Calculated properties

Hf1 Se6 Sn1 Ta1 in Cm, no. 8, H_i (q = 0) defect, 27-atom cell by HSE06+D3(BJ) => N(E) within ~0.4 eV of EF 0.157 states/eV per atom
Au2 Nb3 in I4/mmm, no. 139 by vdW-DF => N(E) within ~0.4 eV of EF 0.670 states/eV per atom